formula; symmetry; functional; result
Cs3CuCl5; I422; r²SCAN+U+rVV10; "minimum Cu–Cl interatomic distance 2.24 Å; minimum Cs–Cl interatomic distance 3.38 Å"
NpPtPH; P3m1; r2SCAN meta-GGA; "minimum Pt–H interatomic distance 1.83 Å; minimum Np–H interatomic distance 2.44 Å; minimum Pt–P interatomic distance 2.45 Å"
Sc3Ir2PdAl3; P-62m; r2SCAN meta-GGA; "minimum Pd–Al interatomic distance 2.57 Å; minimum Ir–Al interatomic distance 2.60 Å; minimum Sc–Ir interatomic distance 2.81 Å"
Y4Ir13Si9; Pmmn; r2SCAN meta-GGA; "minimum Ir–Si interatomic distance 2.35 Å; minimum Y–Ir interatomic distance 3.00 Å; minimum Y–Si interatomic distance 3.04 Å"
Rb3Np2VS6; C2/m; r²SCAN+rVV10; "minimum V–S interatomic distance 2.62 Å; minimum Np–S interatomic distance 2.76 Å; minimum Rb–S interatomic distance 3.26 Å"
C10H4O2S2; P21/c; r²SCAN+rVV10; "minimum C–H interatomic distance 1.08 Å; minimum C–O interatomic distance 1.23 Å; distance between nearest carbon atoms 1.37 Å; minimum C–S interatomic distance 1.71 Å"
LiPuBr3; P21/m; r²SCAN+rVV10; "minimum Li–Br interatomic distance 2.47 Å; minimum Pu–Br interatomic distance 2.95 Å"
AgBiIn4Se8; R3m; r²SCAN+rVV10; "minimum Ag–Se interatomic distance 2.59 Å; minimum In–Se interatomic distance 2.62 Å; minimum Bi–Se interatomic distance 2.83 Å"